Simulation summary

isolated neutral Na–V atom pair, lowest electronic state found, spin-unrestricted
functional: scalar-relativistic r2SCAN
⟨S²⟩(R = 0.45 Å): 0.00
⟨S²⟩(R = 0.5 Å): 0.00
⟨S²⟩(R = 0.6 Å): 0.00
⟨S²⟩(R = 0.7 Å): 0.00
⟨S²⟩(R = 0.8 Å): 0.00
⟨S²⟩(R = 0.9 Å): 2.04

the gas-phase addition MoO2Br2 + H2 → MoH(O)(OH)Br2
functional: PW6B95-D3(BJ)//ωB97X-D3(BJ)
remark: not checked against measurements
heat of reaction ΔH at 298 K: 48.1 kJ/mol

amorphous InGaZnO4, In atom (bonded to 5 O; 3.22 Å from the defect) at an O vacancy holding two H (charge 0; as two H on metals; the missing O was bonded to 1 Ga and 3 Zn; nearest metals Zn at 1.7 Å, Zn at 1.9 Å, Zn at 2.5 Å, Ga at 3.1 Å and In at 3.4 Å)
functional: r2SCAN meta-GGA
remark: not checked against measurements; a learned potential made the glass; with the core hole its sign may differ
In 1s binding energy shift without final-state effects, relative to the In average in the defect-free film: 0.32 eV
In 1s binding energy shift in the initial-state approximation, relative to the same atom without the defect: 0.04 eV

4H-SiC [P63mc], Li on C's site, 4H polytype, quasi-cubic (k) C site, charge +3, Li relaxed off the site, like an interstitial beside a vacancy, no free-carrier scattering, 1e20 defects/cm³, averaged over directions
functional: r2SCAN + T-matrix and Boltzmann transport
remark: this method missed its lab check on dopants that give free carriers; the defect's scattering is probably a little low
lattice thermal conductivity κL at 300 K including only the force-constant perturbation of the defect: 166 W/(m K)

SiO2 (amorphous, Si-CH3 surface density 4.1/nm²), MoOCl4 adsorbed, 1.45 nm² cell
functional: ωB97M-V//r2SCAN+rVV10
remark: not checked against measurements; one patch of a glass that a learned potential made; the slab may have a lower form
adsorption energy of the intact molecule, negative when bound: -0.67 eV

RuAl (ruthenium monoaluminide) [Pm-3m], Cl_i
functional: DFT (PBEsol)
remark: not checked against measurements; may not be converged with the cell's size
relative formation energy of Cl (most stable site = 0) under extreme Ru-rich conditions, at which a native defect forms at no energy cost: 2.12 eV
relative formation energy of Cl (most stable site = 0) under extreme Al-rich conditions, at which a native defect forms at no energy cost: 2.43 eV
formation energy relative to the most stable Cl site, at the midpoint of the chemical potential range: 1.86 eV

fluorinated monoclinic HfO2(-111) surface with 18.3 F atoms per nm², one impact of a neutral 5 eV Cl atom, incident along the normal, on a line that passes 1.14 Å from F 1.0 Å above the top and 1.30 Å from Hf 0.5 Å below the top, slab at 0 K, depths below the host's highest atom, negative above it
functional: r2SCAN molecular dynamics
remark: one trajectory, not a mean
distance from the projectile to the nearest atom at 93.8 fs: 2.28 Å
distance from the projectile to the nearest atom at 129.8 fs: 2.36 Å
distance from the projectile to the nearest atom at 171.8 fs: 2.30 Å
distance from the projectile to the nearest atom at 213.8 fs: 2.59 Å
distance from the projectile to the nearest atom at 255.8 fs: 3.05 Å
distance from the projectile to the nearest atom at 294.8 fs: 3.12 Å

aluminum-doped ZrO2 in the polar Pca2_1 phase, Al on 6.25% of cation sites with compensating V_O on 1.56% of O sites, (111) film at +2% biaxial strain, one quasi-random Zr30Al2O63 cell, uniform polarization reversal with oxygen crossing the cation planes, through Pbcm
functional: DFT (PBEsol)
remark: not checked against measurements; the polar phase is strongly distorted
energy barrier to polarisation reversal, ΔEb: 150.0 meV per formula unit
end-point energy difference of the switching path (final minus initial) at fixed dopant arrangement: 13.9 meV per formula unit
spontaneous polarisation along c, taken as half the switched charge: 80.0 μC cm⁻²

Ti(OMe)4 adsorbed on a free monolayer of MoS2, coverage 0.72 per nm², intact
functional: HSE06-D3//r2SCAN+rVV10
remark: not checked against measurements; counts from the monomer, though the vapour can be largely dimers
adsorption energy, defined as E(adsorbate/surface) − E(surface) − E(free adsorbate): -0.91 eV

pyridine adsorbed on fluorinated α-Al2O3(0001), with 15.3 bridging F per nm², coverage 0.73 per nm², intact
functional: r2SCAN+rVV10
net Bader charge of the adsorbate: 0.03 e
change in vacuum level on adsorption: -0.07 eV

rock-salt magnesium monoxide, Sn_Mg, neutral, 1e20 defects/cm³
functional: PBEsol (partly with r2SCAN force constants) + T-matrix and Boltzmann transport
remark: the same calculation in r2SCAN missed its lab check
⟨τph-def⁻¹⟩ at 2 THz (mass difference only): 2.5 ns⁻¹
⟨τph-def⁻¹⟩ at 3 THz (mass difference only): 34 ns⁻¹
⟨τph-def⁻¹⟩ at 4 THz (mass difference only): 380 ns⁻¹
⟨τph-def⁻¹⟩ at 6 THz (mass difference only): 64 ns⁻¹
⟨τph-def⁻¹⟩ at 8 THz (mass difference only): 26 ns⁻¹
⟨τph-def⁻¹⟩ at 12 THz (mass difference only): 20 ns⁻¹

polar orthorhombic (Pca21) ZrO2 with Ge on 6.25% of the cation sites, (001) film at -3% biaxial strain, one quasi-random Zr30Ge2O64 cell, single domain, axis 1 the long one and 3 along the polarization as counted from fluorite
functional: r2SCAN meta-GGA
remark: not checked against measurements
effective d33 of a film clamped by its substrate, along the film normal: -1.72 pm/V

the reaction CH3NH* → CH2NH* + H* on Si-terminated IrSi(011) (axes b < a < c)
functional: r2SCAN+rVV10//rev-vdW-DF2
remark: the same calculation in rev-vdW-DF2 missed its lab check
Ea from the adsorbed reactant: 0.80 eV

BN (boron nitride) [F-43m], Cl_N, charge +2, no free-carrier scattering
functional: PBEsol (partly with r2SCAN force constants) + T-matrix and Boltzmann transport
remark: the same calculation in r2SCAN missed its lab check on dopants that give free carriers; the defect's scattering is probably a little low; from a small supercell, whose images affect the defect strongly
critical defect concentration for a 10% drop in κL at 300 K: 6.2e+18 per cm³
critical defect concentration for a 50% drop in κL at 300 K: 1.1e+20 per cm³

bare C54-TiSi2(001), reaction MoCl5 → MoCl4* + Cl* at a full inhibitor layer of pyridine (bound by pyridine → C5H4N* + H*; 3.8 per nm²), less one molecule per cell,, 1.57 nm² cell
functional: r2SCAN+rVV10
remark: not checked against measurements; the inhibitors move aside, over an unknown barrier; the slab has a lower form
transition-state energy relative to the separated reactants: -3.98 eV
activation barrier from the adsorbed state: 0.23 eV
change in transition-state energy on inhibition, inhibited minus uninhibited, most favourable site on each surface: 3.27 eV

second transition state in the aqueous cleavage of the Si-F bond of Si(OH)3-F by water, 3 further explicit waters, in pure water, associative path; at this point: Si-F breaks
functional: ωB97M-V/SMD//B3LYP-D4
WBI(Si–F_leaving): 0.21
partial charge on the central Si from IAO population analysis: 1.92 e
IAO partial charge of the leaving fluorine atom: -0.65 e

anatase TiO2 supercell of 8 formula units with 1 Ti replaced by Zn and 1 O vacancy, lowest arrangement found, stress-free, space group Cm, the ideal anatase cell's axes a ≤ b
functional: DFT (PBEsol)
remark: the same calculation in PBEsol on the r2SCAN+rVV10 structure missed its lab check
aa component of the electronic dielectric tensor: 6.17
high-frequency dielectric constant along b: 5.31
optical-frequency dielectric constant for E ∥ c: 5.64

interstitial-type H defect near the boundary of non-crystalline Al2O3 on non-crystalline InGaZnO4, 0.4 Å into the amorphous InGaZnO4 from interface 2, bonded to 1 O at charge +1, bonded to 1 In at charge -1, Fermi level at the VBM of amorphous InGaZnO4, against H2 molecules
functional: HISS
remark: one site in one model; its depth differs with its charge; not checked against measurements
formation energy for a defect charge of -1: 4.23 eV

cubic scandium(III) oxide, F_O, charge +1
functional: r2SCAN meta-GGA
remark: such values missed their lab check, which had only other elements
initial-state Sc 2p core-level binding-energy shift relative to the perfect crystal, averaged over 2 atoms 2.2 Å from the defect center: 0.38 eV
initial-state Sc 2p core-level binding-energy shift relative to the perfect crystal, averaged over 2 atoms 2.3 Å from the defect center: 0.42 eV

hydroxylated monoclinic ZrO2(-111), with 4.5 bridging OH per nm², dimethylbis(methylcyclopentadienyl)hafnium adsorbed, 1.33 nm² cell
functional: transition-state theory on optB88-vdW//r2SCAN+rVV10
remark: not checked against measurements
Arrhenius parameter Ea of molecular desorption at 250 °C: 1.09 eV
log10 of the rate coefficient for molecular desorption in s⁻¹ at 150 °C: 4.8
log10 of the rate coefficient for molecular desorption in s⁻¹ at 250 °C: 7.3
log10 of the rate coefficient for molecular desorption in s⁻¹ at 350 °C: 9.0
log10 of the rate coefficient for molecular desorption in s⁻¹ at 450 °C: 10.2

diamond cubic elemental silicon, H_i–Sn_Si pair, net spin 0 μB at charge +1 and 1 μB at charge 0, in a metastable form at charge +1
functional: r2SCAN meta-GGA
remark: one charge is never the lowest (negative U); one charge would lose its carrier to a band
generalised configuration coordinate offset ΔQ between the +1 and 0 charge states: 1.27 amu^½ Å
peak atomic displacement for the +1/0 charge-state pair: 0.10 Å

Al6Re [Cmcm], Re_i
functional: PBEsol + defect scattering theory
remark: not checked against measurements; only the initial slope, as a whole at.% may add far less; a host atom left its site as it relaxed; may depend on the cell's size; another form has nearly the same energy
orientationally averaged specific residual resistivity (dilute limit): 123 μΩ cm per at.%

AlN(0001) with a full mixed monolayer on the first-layer Al atoms (75% OH, 25% H2O), band of the O-H stretch of hydrogen-bonded OH2 bonded to Al (the 2nd highest in wavenumber of 6 such; one mode per cell), 1.0 nm² cell
functional: rev-vdW-DF2
remark: the slab has an unscreened polarization field
average length of the stretching bonds: 1.019 Å

[BF2(OH)2]⁻ dissolved in water, tetrahedral, singlet
functional: B3LYP-D4/C-PCM with no outer waters
oxygen–hydrogen bond length for the most positive hydrogen: 0.967 Å
ZPE: 96.1 kJ/mol
ligancy of B: 4

gas-phase reaction P(iBu)Cl2 → PCl2 + iBu
functional: PBE0-D3(BJ)
bond dissociation enthalpy at 298 K: 278.0 kJ/mol
entropy of reaction at 298 K and 1 bar: 192 J/(mol K)

elementary step cyclo[C(CH2CH3)CH2CH2CH2CH2CH2]* → cyclo[C(CH2CH3)CH2CH2CH2CH2CH]* + H* on the Ru(10-15) surface
functional: optB88-vdW//rev-vdW-DF2
remark: not checked against measurements
reaction energy E_rxn, non-interacting separate adsorbates: -0.62 eV

gas-phase dissociation WCp(CO)(NO) → W(CO)(NO) + Cp
functional: r2SCAN-D4//ωB97X-D3(BJ)
remark: not checked against measurements; the double hybrid and the other functionals disagree; a ground state's spin is unsure
bond strength (BDE, 0 K): 4.85 eV

bixbyite indium sesquioxide [Ia-3], H_i–Si_In pair, charge +2, C1 symmetry, local vibrational mode: the 5th highest of 7
functional: r2SCAN meta-GGA
normalized kinetic energy distribution (KED) weight in the mode for a neighboring O atom 1.70 Å away from the defect's Si: 0.37
KE(defect Si)/KE(mode): 0.34
proportion of the vibrational mode's kinetic energy carried by an O neighbour 1.69 Å away from the Si of the defect (greater share of 2 such neighbours): 0.14
fraction of the mode's kinetic energy on an O atom 1.69 Å from the defect's Si (smaller fraction of 2 such atoms): 0.07
angle between ⟨110⟩ and the displacement of the defect Si atom: 25 deg

dissociation of adsorbed SiI3CH2CHCH2 into adsorbed SiI2CH2CHCH2 and an adsorbed I atom on Si-terminated MnP-type RhSi(011) (axes b < a < c)
functional: rev-vdW-DF2
remark: this method missed its lab check
Ea from the adsorbed reactant: 0.81 eV
ETS relative to the gas-phase reactant: -0.68 eV

gaseous SeHBr⁺, doublet, cation of: bromohydridoselenium
functional: ωB97X-D3(BJ)
net atomic charge of selenium in the Hirshfeld scheme: 0.56 e
net atomic charge of hydrogen in the Hirshfeld scheme: 0.13 e
net atomic charge of bromine in the Hirshfeld scheme: 0.31 e
integrated spin density on the Se atom (Hirshfeld partitioning): 0.69
integrated spin density on the H atom (Hirshfeld partitioning): 0.01
integrated spin density on the Br atom (Hirshfeld partitioning): 0.30

In-Ga-Zn oxide (amorphous, 1:3:2 metal atomic ratio), 24 Zn atoms, defect-free, quenched sample 1
functional: r2SCAN meta-GGA
remark: not checked against measurements; a learned potential made the glass
mean Zn 1s core-level binding-energy shift in the initial-state approximation for the 19 sites bonded to 4 O, with respect to the mean of all Zn sites: 0.03 eV
mean Zn 1s core-level binding-energy shift in the initial-state approximation for the 5 sites bonded to 5 O, with respect to the mean of all Zn sites: -0.11 eV

an isolated pair of neutral S and Rb atoms, lowest electronic state found, classical scattering by the repulsive part of the potential, by centre-of-mass energy
functional: scalar-relativistic MP2
remark: not checked against measurements
cross section for momentum transfer at an energy of 100 eV: 4.08 Å²
cross section for momentum transfer at an energy of 300 eV: 2.39 Å²
cross section for momentum transfer at an energy of 1000 eV: 1.13 Å²
cross section for momentum transfer at an energy of 3000 eV: 0.535 Å²